r²SCAN predicts that an O atom (bonded to 2 In and 1 Ga; 3.09 Å from the defect) at an O vacancy (charge 0; the missing O was bonded to 2 In and 1 Ga; nearest metals In at 2.4 Å, In at 2.5 Å, Ga at 3.1 Å, Ga at 3.4 Å and In at 3.5 Å) in underdense amorphous InGaZnO4 of density 5.24 g/cm³ (remark: such values missed their lab check; a learned potential made the glass) has a ¹⁷O quadrupole coupling constant (C_Q) of 5.09 MHz and a ηQ of 0.72.